Crystal  System  Method  Ground-state Bader charge of As [e]  Bader charge difference Δq of As (defective minus pristine crystal) [e]
zinc-blende gallium monoarsenide  (Ga_As + S_As) complex, charge -1, atom: As with 4 Ga at 2.43 to 2.48 Å, 4.0 Å from the defect  r²SCAN  -0.67  0.00